DFT results

With vdW-DF3-opt2, we obtain for Nb5Sb4 [No. 87] a density of 8.32 g/cm^3, a signed distance to the hull of all other phases (positive above) of -21 meV per atom and a total density of states (TDOS) at E_F of 0.47 per eV per atom. In experiments on it, the density is 8.17 g/cm³.

Calculations on GeBrF [No. 33] with r²SCAN+rVV10 yield a cell volume per atom of 23.0 A^3/atom.